DFT results

Q: What does r2SCAN meta-GGA give for S on the Ru site at the coincidence interface between RuAl(110) and O-terminated α-quartz SiO2(0001) (1.26 nm² of interface per solute atom, surface cell ratio 10:6, relative rotation 0°, residual SiO2 strain 1.1% / -1%) (remark: not checked against measurements; an idealized interface, with no sites tried inside the SiO2; the partner has distorted; may not be fully relaxed; the host has moments that may be an artifact; the interface was relaxed in a higher electronic state; the conductor would break within itself first; the fracture surfaces are metastable; the bare oxygen-rich face may have a lower form)?
A: The E_seg^FS, substitutional solute from bulk RuAl to the RuAl fracture surface (negative = bound) is -3.48 eV.